Simulation summary

HSE06 hybrid DFT predicts that a Ge vacancy near the interface of SiO2 on Si0.75Ge0.25(001) strained to Si (0.5 Å into the Si0.75Ge0.25 from interface 1, at a site bonded to 1 Ge + 3 Si) (remark: one site in one model; shallow levels aren't counted; includes a wider rearrangement of the stack) has a stable charge state q for EF anywhere in the Si₀.₇₅Ge₀.₂₅ band gap of 0.00 e.

HSE06 hybrid DFT gives a Si dangling bond (backed by two Ge and one O) with added H near the interface of HfO2/SiO2 on Si0.75Ge0.25(001) strained to Si (0.4 Å into the Si0.75Ge0.25 from interface 4, the lower (001) face of Si0.75Ge0.25 against SiO2) (remark: one site in one model; shallow levels aren't counted; a lower structure may be missing) a stable charge state q for EF anywhere in the Si₀.₇₅Ge₀.₂₅ band gap of 0.00 e.